First-principles data

| crystal | space group | theory | remark | result |
|---|---|---|---|---|
| magnesium cadmium zinc selenide MgCd2ZnSe4 | Amm2 | PET-OMAD-S+D3(BJ) (machine-learned potential) | - | G_VRH 16.23 GPa; VRH Young's modulus 44.42 GPa; Poisson's ratio (Hill) 0.368; v_L (polycrystal) 3.880 km s⁻¹; polycrystalline transverse sound velocity 1.770 km s⁻¹; Debye temperature from elastic constants 202.4 K |
| hafnium tungsten oxide HfWO4 | I-4m2 | PET-OMat-S (machine-learned potential) | doubtful: it relaxed to a cell whose proportions differ from the given one's by over 8% | G_VRH 33.23 GPa; VRH Young's modulus 93.79 GPa; C11 346.4 GPa; C12 129.3 GPa; C13 124.1 GPa; C33 199.3 GPa |